First-principles data

| Crystal | Symmetry | Case | Theory | Remark | Trap level E_t − E_v (+1/+2) [eV] | Trap depth E_c − E_t (+1/+2) [eV] | Trap level E_t − E_v (0/+1) [eV] | Trap depth E_c − E_t (0/+1) [eV] |
|---|---|---|---|---|---|---|---|---|
| BaSi2O2N2 | Pbcn | O vacancy | HSE06 | further charges may be stable | 2.14 | 2.30 | 2.38 | 2.06 |